Simulation summary

BrHSZr, neutral sulfur-on-bromine antisite defect in a sheet, 48-atom cell, μi = μi(pure element) by optB86b-vdW (remark: doubtful: it includes the strain energy of another functional's geometry) -> formation energy 1.1 eV
Sc3ZrO (scandium zirconium oxide) in No. 221, neutral scandium vacancy, 40-atom cell, μi = μi(pure element) by r2SCAN+SOC -> formation energy 2.7 eV
Sr2LuBiO6 in C2/m, neutral Lu-on-Sr antisite, 30-atom cell, from the pure elements by r2SCAN+D4 -> formation energy -1.1 eV
WCo4NiSi9 in R3m, neutral Co vacancy (site 1 of 4), 45-atom cell, from the pure elements by r2SCAN meta-GGA -> formation energy 2.6 eV
PS3Zn, neutral sulfur vacancy (site 2 of 3) in a sheet, 30-atom cell, μi = μi(pure element) by GGA-PBEsol -> formation energy 1.3 eV
KTcCl3 (potassium technetium chloride) in No. 9, neutral potassium vacancy (site 1 of 2), 40-atom cell, μi = μi(pure element) by HSE06 hybrid DFT (remark: doubtful: it includes the strain energy of another functional's geometry) -> formation energy 3.5 eV
W3VS6Se2 in Imm2, neutral Se-on-W antisite (next to 6 S), 24-atom cell, from the pure elements by HSE06+D3(BJ) (remark: doubtful: it includes the strain energy of another functional's geometry) -> formation energy 4.9 eV
As2In4PSb in No. 111, neutral arsenic-on-antimony antisite defect, 32-atom cell, μi = μi(pure element) by DFT-LDA (remark: doubtful: it includes the strain energy of another functional's geometry) -> formation energy -0.2 eV
In5Ga3As8 (indium gallium arsenide) in No. 6, neutral gallium vacancy (site 1 of 3), 32-atom cell, μi = μi(pure element) by HSE06 hybrid DFT (remark: doubtful: it includes the strain energy of another functional's geometry) -> formation energy 4.2 eV
baryte (BaO4S), neutral barium vacancy, 48-atom cell, μi = μi(pure element) by MACE-MPA-0+D3(BJ) (machine-learned potential) -> formation energy 10.3 eV
Pd3Au7 intermetallic in No. 12, neutral palladium vacancy (next to 12 Au), 30-atom host supercell, Au-rich regime by BEEF-vdW (remark: doubtful: it includes the strain energy of another functional's geometry) -> formation energy 0.4 eV
As3La8PtTe4 in No. 166, neutral tellurium self-interstitial, 32-atom cell, μi = μi(pure element) by HSE06 hybrid DFT (remark: doubtful: it includes the strain energy of another functional's geometry) -> formation energy -1.7 eV
Sn3Ge2 (tin germanide) in No. 119, neutral germanium-on-tin antisite defect (site 2 of 3), 30-atom host supercell, Sn-rich regime by r2SCAN meta-GGA -> formation energy 0.0 eV
Hf2TaMoSi2 (hafnium tantalum molybdenum silicide) in No. 31, neutral hafnium vacancy (9-fold site), 24-atom cell, μi = μi(pure element) by GGA-PBEsol -> formation energy 5.1 eV
Hf3Co8Cu in R3m, neutral Co-on-Hf antisite (next to 12 Co, 3 Cu and 1 Hf), 36-atom cell, from the pure elements by GGA-PBEsol -> formation energy 2.9 eV
RhPd12Ag3 in P4/mmm, neutral Pd vacancy (site 4 of 5), 32-atom cell, from the pure elements by MACE-MPA-0 (machine-learned potential) -> formation energy 1.2 eV
RbAgPtF6 in P312, neutral Ag interstitial, 27-atom cell, from the pure elements by MACE-MPA-0+D3(BJ) (machine-learned potential) -> formation energy 1.1 eV
BaCaGa2Si2 (barium calcium gallium silicide) in No. 194, neutral silicon-on-gallium antisite defect, 36-atom cell, μi = μi(pure element) by DFT-LDA (remark: doubtful: it includes the strain energy of another functional's geometry) -> formation energy 0.2 eV
MgZr2In intermetallic in No. 139, neutral interstitial nitrogen, 32-atom cell, μi = μi(pure element) by DFT-LDA (remark: doubtful: it includes the strain energy of another functional's geometry) -> formation energy -3.2 eV
Hf3TaNb3C7 (hafnium tantalum niobium carbide) in No. 8, neutral niobium vacancy (site 3 of 3), 42-atom cell, μi = μi(pure element) by N12 (remark: doubtful: it includes the strain energy of another functional's geometry) -> formation energy 8.2 eV
La3Cu4P4 (lanthanum copper phosphide) in No. 71, neutral interstitial oxygen, 33-atom cell, μi = μi(pure element) by GGA-PBEsol -> formation energy -3.8 eV
In6PAs4Sb in P3m1, neutral In vacancy (site 2 of 6), 36-atom cell, from the pure elements by GAM (remark: doubtful: it includes the strain energy of another functional's geometry) -> formation energy 3.3 eV
Al7P2As3Sb2 in R3m, neutral Al interstitial, 56-atom cell, from the pure elements by SevenNet-0 (machine-learned potential) -> formation energy 1.6 eV
Ti3NbGe5Si3 in P2, neutral Ge vacancy (next to 8 Ge, 2 Nb, 1 Si and 3 Ti), 36-atom cell, from the pure elements by r2SCAN meta-GGA -> formation energy 1.6 eV